Compound & Case & Theory & Result \\
\hline
TS of In-N bond scission in In(OH)2(H2O)-NHIn(OH)2(H2O) (InN cluster model) via acid hydrolysis by H3O⁺ in aqueous solution & 3 further explicit waters, etchant at 1 mol/L, hydrolysis; at this point: In-N breaks and H transfer & ωB97M-V/SMD//B3LYP-D4 & In-N Wiberg bond order (bond to the leaving group) 0.11; partial charge on the central In from IAO population analysis 1.59 e; IAO charge q(N) of the leaving atom -1.02 e \\
first transition state for In-N bond cleavage by HF with H3O⁺ in the InN cluster model InCl2(H2O)-NHIn(OH)2(H2O) in water & 3 further explicit waters, etchant at 1 mol/L, its parts already together, a path on which the metal first binds the new group; at this point: In-F forms & ωB97M-V/SMD//B3LYP-D4 & In-N Wiberg bond order (bond to the leaving group) 0.49; partial charge on the central In from IAO population analysis 1.31 e; IAO charge q(N) of the leaving atom -0.99 e; Wiberg bond order (WBO) of the forming indium–fluorine bond 0.10 \\